Computed values

According to r²SCAN + a Boltzmann size-effect model, hexagonal CaPt5 [No. 191] ((10-11) top surface, current along [-12-10], single crystal with fully diffuse surfaces) (remark: not checked against measurements; its bulk resistivity comes from a calculation that missed its lab check) has a film resistivity ρ at t = 5 nm, T = 295 K of 33.4 μΩ cm, a film resistivity ρ at t = 10 nm, T = 295 K of 27.0 μΩ cm and a film resistivity ρ at t = 20 nm, T = 295 K of 23.6 μΩ cm.

According to r²SCAN + a Boltzmann size-effect model, trigonal Ni2Ga3 [No. 164] ((11-20) top surface, current in that plane and perpendicular to [0001], single crystal with fully diffuse surfaces) (remark: not checked against measurements; its bulk resistivity comes from a calculation that missed its lab check) has a film resistivity ρ at t = 5 nm, T = 295 K of 14.6 μΩ cm, a film resistivity ρ at t = 10 nm, T = 295 K of 10.9 μΩ cm and a film resistivity ρ at t = 20 nm, T = 295 K of 8.63 μΩ cm.

According to r²SCAN + a Boltzmann size-effect model, fluorite-type AuIn2 ((001) top surface, current in that plane and perpendicular to [110], single crystal with fully diffuse surfaces) (remark: not checked against measurements; its bulk resistivity comes from a calculation that missed its lab check) has a film resistivity ρ at t = 5 nm, T = 295 K of 17.4 μΩ cm, a film resistivity ρ at t = 10 nm, T = 295 K of 13.0 μΩ cm and a film resistivity ρ at t = 20 nm, T = 295 K of 10.4 μΩ cm.

At the r²SCAN + a Boltzmann size-effect model level, tetragonal Pd2Be [No. 139] ((100) top surface, current along [010], single crystal with fully diffuse surfaces) (remark: not checked against measurements; its bulk resistivity comes from a calculation that missed its lab check) shows a film resistivity ρ at t = 5 nm, T = 295 K of 9.50 μΩ cm, a film resistivity ρ at t = 10 nm, T = 295 K of 6.42 μΩ cm and a film resistivity ρ at t = 20 nm, T = 295 K of 4.70 μΩ cm.

According to r²SCAN + a Boltzmann size-effect model, L12 ZrIr3 ((111) top surface, current in that plane and perpendicular to [10-1], single crystal with fully diffuse surfaces) (remark: not checked against measurements; its bulk resistivity comes from a calculation that missed its lab check) has a film resistivity ρ at t = 5 nm, T = 295 K of 17.7 μΩ cm, a film resistivity ρ at t = 10 nm, T = 295 K of 13.6 μΩ cm and a film resistivity ρ at t = 20 nm, T = 295 K of 11.4 μΩ cm.

According to RPBE + a Boltzmann size-effect model, θ-CuGa2 (averaged over orientations, single crystal with fully diffuse surfaces) (remark: not checked against measurements; its bulk resistivity comes from a calculation that missed its lab check) has a film resistivity ρ at t = 5 nm, T = 295 K of 18.5 μΩ cm, a film resistivity ρ at t = 10 nm, T = 295 K of 13.9 μΩ cm, a film resistivity ρ at t = 20 nm, T = 295 K of 11.4 μΩ cm and a film resistivity ρ at t = 50 nm, T = 295 K of 9.90 μΩ cm.

According to r²SCAN + a Boltzmann size-effect model, FeB-type titanium monosilicide ((010) top surface, current along [001], single crystal with fully diffuse surfaces) (remark: not checked against measurements; its bulk resistivity comes from a calculation that missed its lab check) has a film resistivity ρ at t = 5 nm, T = 295 K of 48.7 μΩ cm, a film resistivity ρ at t = 10 nm, T = 295 K of 35.0 μΩ cm and a film resistivity ρ at t = 20 nm, T = 295 K of 27.5 μΩ cm.

At the r²SCAN + a Boltzmann size-effect model level, orthorhombic YPd [No. 63] ((011) top surface, current in that plane and perpendicular to [100], single crystal with fully diffuse surfaces) (remark: not checked against measurements; its bulk resistivity comes from a calculation that missed its lab check) shows a film resistivity ρ at t = 5 nm, T = 295 K of 52.8 μΩ cm, a film resistivity ρ at t = 10 nm, T = 295 K of 38.5 μΩ cm and a film resistivity ρ at t = 20 nm, T = 295 K of 31.1 μΩ cm.

According to r²SCAN + a Boltzmann size-effect model, orthorhombic Ni3Sb [No. 59] ((111) top surface, current along [10-1], single crystal with fully diffuse surfaces, with the a axis shorter than b) (remark: not checked against measurements; its bulk resistivity comes from a calculation that missed its lab check) has a film resistivity ρ at t = 5 nm, T = 295 K of 18.2 μΩ cm, a film resistivity ρ at t = 10 nm, T = 295 K of 14.2 μΩ cm and a film resistivity ρ at t = 20 nm, T = 295 K of 12.1 μΩ cm.

At the r²SCAN+SOC + a Boltzmann size-effect model level, Li2AuIn [F-43m] (averaged over orientations, single crystal with fully diffuse surfaces) (remark: not checked against measurements; its bulk resistivity comes from a calculation that missed its lab check) shows a film resistivity ρ at t = 5 nm, T = 295 K of 18.7 μΩ cm, a film resistivity ρ at t = 10 nm, T = 295 K of 14.1 μΩ cm, a film resistivity ρ at t = 20 nm, T = 295 K of 11.7 μΩ cm and a film resistivity ρ at t = 50 nm, T = 295 K of 10.2 μΩ cm.

According to r²SCAN+SOC + a Boltzmann size-effect model, Au2Be [I4/mmm] (averaged over orientations, single crystal with fully diffuse surfaces) (remark: not checked against measurements; its bulk resistivity comes from a calculation that missed its lab check) has a film resistivity ρ at t = 5 nm, T = 295 K of 18.4 μΩ cm, a film resistivity ρ at t = 10 nm, T = 295 K of 14.1 μΩ cm, a film resistivity ρ at t = 20 nm, T = 295 K of 11.8 μΩ cm and a film resistivity ρ at t = 50 nm, T = 295 K of 10.5 μΩ cm.

At the r²SCAN + a Boltzmann size-effect model level, C54 TiGe2 [Fddd] ((101) top surface, current along [10-1], single crystal with fully diffuse surfaces, with a the shortest axis and c the longest) (remark: not checked against measurements; its bulk resistivity comes from a calculation that missed its lab check) shows a film resistivity ρ at t = 5 nm, T = 295 K of 26.0 μΩ cm, a film resistivity ρ at t = 10 nm, T = 295 K of 20.1 μΩ cm and a film resistivity ρ at t = 20 nm, T = 295 K of 16.8 μΩ cm.

At the r²SCAN + a Boltzmann size-effect model level, hexagonal SrNi2Ge [No. 194] ((10-10) top surface, current along [-12-10], single crystal with fully diffuse surfaces) (remark: not checked against measurements; its bulk resistivity comes from a calculation that missed its lab check) shows a film resistivity ρ at t = 5 nm, T = 295 K of 16.3 μΩ cm, a film resistivity ρ at t = 10 nm, T = 295 K of 12.0 μΩ cm and a film resistivity ρ at t = 20 nm, T = 295 K of 9.79 μΩ cm.

At the r²SCAN + a Boltzmann size-effect model level, SrAg2Ge2 [I4/mmm] ((110) top surface, current along [1-11], single crystal with fully diffuse surfaces) (remark: not checked against measurements; its bulk resistivity comes from a calculation that missed its lab check) shows a film resistivity ρ at t = 5 nm, T = 295 K of 23.9 μΩ cm, a film resistivity ρ at t = 10 nm, T = 295 K of 17.5 μΩ cm and a film resistivity ρ at t = 20 nm, T = 295 K of 14.1 μΩ cm.

At the r²SCAN + a Boltzmann size-effect model level, Cu3Au-type Mg3In ((110) top surface, current along [001], single crystal with fully diffuse surfaces) (remark: not checked against measurements; its bulk resistivity comes from a calculation that missed its lab check) shows a film resistivity ρ at t = 5 nm, T = 295 K of 14.7 μΩ cm, a film resistivity ρ at t = 10 nm, T = 295 K of 10.7 μΩ cm and a film resistivity ρ at t = 20 nm, T = 295 K of 8.44 μΩ cm.

At the r²SCAN + a Boltzmann size-effect model level, Ti2AlN MAX phase ((10-10) top surface, current in that plane and perpendicular to [-12-10], single crystal with fully diffuse surfaces) (remark: not checked against measurements; its bulk resistivity comes from a calculation that missed its lab check) shows a film resistivity ρ at t = 5 nm, T = 295 K of 32.9 μΩ cm, a film resistivity ρ at t = 10 nm, T = 295 K of 28.8 μΩ cm and a film resistivity ρ at t = 20 nm, T = 295 K of 26.4 μΩ cm.

At the r²SCAN + a Boltzmann size-effect model level, LiPdIn2 [Fm-3m] (averaged over orientations, single crystal with fully diffuse surfaces) (remark: not checked against measurements; its bulk resistivity comes from a calculation that missed its lab check) shows a film resistivity ρ at t = 5 nm, T = 295 K of 21.3 μΩ cm, a film resistivity ρ at t = 10 nm, T = 295 K of 15.6 μΩ cm, a film resistivity ρ at t = 20 nm, T = 295 K of 12.6 μΩ cm and a film resistivity ρ at t = 50 nm, T = 295 K of 10.7 μΩ cm.

At the r²SCAN + a Boltzmann size-effect model level, ZrAu3 [Pmmn] ((110) top surface, current in that plane and perpendicular to [001], single crystal with fully diffuse surfaces, with the a axis shorter than b) (remark: not checked against measurements; its bulk resistivity comes from a calculation that missed its lab check) shows a film resistivity ρ at t = 5 nm, T = 295 K of 34.6 μΩ cm, a film resistivity ρ at t = 10 nm, T = 295 K of 29.5 μΩ cm and a film resistivity ρ at t = 20 nm, T = 295 K of 27.0 μΩ cm.

According to r²SCAN + a Boltzmann size-effect model, hexagonal molybdenum phosphide ((0001) top surface, current in that plane and perpendicular to [11-20], single crystal with fully diffuse surfaces) (remark: not checked against measurements; its bulk resistivity comes from a calculation that missed its lab check) has a film resistivity ρ at t = 5 nm, T = 295 K of 24.1 μΩ cm, a film resistivity ρ at t = 10 nm, T = 295 K of 18.3 μΩ cm and a film resistivity ρ at t = 20 nm, T = 295 K of 15.2 μΩ cm.

At the r²SCAN + a Boltzmann size-effect model level, L10 PdCd ((100) top surface, current along [010], single crystal with fully diffuse surfaces) (remark: not checked against measurements; its bulk resistivity comes from a calculation that missed its lab check) shows a film resistivity ρ at t = 5 nm, T = 295 K of 25.6 μΩ cm, a film resistivity ρ at t = 10 nm, T = 295 K of 15.4 μΩ cm and a film resistivity ρ at t = 20 nm, T = 295 K of 9.86 μΩ cm.

At the r²SCAN + a Boltzmann size-effect model level, NbPd2 [Immm] ((010) top surface, current in that plane and perpendicular to [100], single crystal with fully diffuse surfaces) (remark: not checked against measurements; its bulk resistivity comes from a calculation that missed its lab check) shows a film resistivity ρ at t = 5 nm, T = 295 K of 40.6 μΩ cm, a film resistivity ρ at t = 10 nm, T = 295 K of 31.0 μΩ cm and a film resistivity ρ at t = 20 nm, T = 295 K of 25.7 μΩ cm.

According to r²SCAN + a Boltzmann size-effect model, Heusler AgAuZn2 (averaged over orientations, single crystal with fully diffuse surfaces) (remark: not checked against measurements; its bulk resistivity comes from a calculation that missed its lab check) has a film resistivity ρ at t = 5 nm, T = 295 K of 14.4 μΩ cm, a film resistivity ρ at t = 10 nm, T = 295 K of 10.6 μΩ cm, a film resistivity ρ at t = 20 nm, T = 295 K of 8.50 μΩ cm and a film resistivity ρ at t = 50 nm, T = 295 K of 7.24 μΩ cm.

At the PBEsol + a Boltzmann size-effect model level, Li2PdAl [F-43m] (averaged over orientations, single crystal with fully diffuse surfaces) (remark: not checked against measurements; its bulk resistivity comes from a calculation that missed its lab check) shows a film resistivity ρ at t = 5 nm, T = 295 K of 14.8 μΩ cm, a film resistivity ρ at t = 10 nm, T = 295 K of 11.1 μΩ cm, a film resistivity ρ at t = 20 nm, T = 295 K of 9.10 μΩ cm and a film resistivity ρ at t = 50 nm, T = 295 K of 7.91 μΩ cm.

According to r²SCAN + a Boltzmann size-effect model, orthorhombic Ru2Si [No. 62] ((010) top surface, current in that plane and perpendicular to [100], single crystal with fully diffuse surfaces) (remark: not checked against measurements; its bulk resistivity comes from a calculation that missed its lab check) has a film resistivity ρ at t = 5 nm, T = 295 K of 68.8 μΩ cm, a film resistivity ρ at t = 10 nm, T = 295 K of 57.1 μΩ cm and a film resistivity ρ at t = 20 nm, T = 295 K of 51.4 μΩ cm.

According to r²SCAN + a Boltzmann size-effect model, L12 ScGa3 [No. 221] ((001) top surface, current in that plane and perpendicular to [100], single crystal with fully diffuse surfaces) (remark: not checked against measurements; its bulk resistivity comes from a calculation that missed its lab check) has a film resistivity ρ at t = 5 nm, T = 295 K of 21.7 μΩ cm, a film resistivity ρ at t = 10 nm, T = 295 K of 17.3 μΩ cm and a film resistivity ρ at t = 20 nm, T = 295 K of 14.9 μΩ cm.

According to r²SCAN + a Boltzmann size-effect model, orthorhombic dinickel silicide ((001) top surface, current in that plane and perpendicular to [010], single crystal with fully diffuse surfaces) (remark: not checked against measurements; its bulk resistivity comes from a calculation that missed its lab check) has a film resistivity ρ at t = 5 nm, T = 295 K of 25.6 μΩ cm, a film resistivity ρ at t = 10 nm, T = 295 K of 21.4 μΩ cm and a film resistivity ρ at t = 20 nm, T = 295 K of 19.2 μΩ cm.

According to r²SCAN + a Boltzmann size-effect model, D8m pentatungsten trisilicide ((111) top surface, current along [10-1], single crystal with fully diffuse surfaces) (remark: not checked against measurements; its bulk resistivity comes from a calculation that missed its lab check) has a film resistivity ρ at t = 5 nm, T = 295 K of 63.0 μΩ cm, a film resistivity ρ at t = 10 nm, T = 295 K of 54.5 μΩ cm and a film resistivity ρ at t = 20 nm, T = 295 K of 50.4 μΩ cm.

At the r²SCAN + a Boltzmann size-effect model level, B2 RuAl [Pm-3m] ((001) top surface, current in that plane and perpendicular to [100], single crystal with fully diffuse surfaces) (remark: not checked against measurements; its bulk resistivity comes from a calculation that missed its lab check) shows a film resistivity ρ at t = 5 nm, T = 295 K of 10.3 μΩ cm, a film resistivity ρ at t = 10 nm, T = 295 K of 8.54 μΩ cm and a film resistivity ρ at t = 20 nm, T = 295 K of 7.58 μΩ cm.

According to r²SCAN + a Boltzmann size-effect model, orthorhombic TaPd2 [No. 71] ((001) top surface, current in that plane and perpendicular to [100], single crystal with fully diffuse surfaces) (remark: not checked against measurements; its bulk resistivity comes from a calculation that missed its lab check) has a film resistivity ρ at t = 5 nm, T = 295 K of 19.5 μΩ cm, a film resistivity ρ at t = 10 nm, T = 295 K of 16.1 μΩ cm and a film resistivity ρ at t = 20 nm, T = 295 K of 14.2 μΩ cm.

According to r²SCAN + a Boltzmann size-effect model, cubic YSn3 ((110) top surface, current in that plane and perpendicular to [001], single crystal with fully diffuse surfaces) (remark: not checked against measurements; its bulk resistivity comes from a calculation that missed its lab check; the phonons aren't converged) has a film resistivity ρ at t = 5 nm, T = 295 K of 35.1 μΩ cm, a film resistivity ρ at t = 10 nm, T = 295 K of 31.4 μΩ cm and a film resistivity ρ at t = 20 nm, T = 295 K of 29.7 μΩ cm.

According to r²SCAN+SOC + a Boltzmann size-effect model, hexagonal Re3N [No. 187] (averaged over orientations, single crystal with fully diffuse surfaces) (remark: not checked against measurements; its bulk resistivity comes from a calculation that missed its lab check) has a film resistivity ρ at t = 5 nm, T = 295 K of 25.0 μΩ cm, a film resistivity ρ at t = 10 nm, T = 295 K of 20.3 μΩ cm, a film resistivity ρ at t = 20 nm, T = 295 K of 17.9 μΩ cm and a film resistivity ρ at t = 50 nm, T = 295 K of 16.5 μΩ cm.

According to PBEsol + a Boltzmann size-effect model, B19 MoRh ((101) top surface, current along [010], single crystal with fully diffuse surfaces) (remark: not checked against measurements; its bulk resistivity comes from a calculation that missed its lab check; the lattice has imaginary phonons at 295 K in one or more functionals) has a film resistivity ρ at t = 5 nm, T = 295 K of 13.7 μΩ cm, a film resistivity ρ at t = 10 nm, T = 295 K of 11.7 μΩ cm and a film resistivity ρ at t = 20 nm, T = 295 K of 10.6 μΩ cm.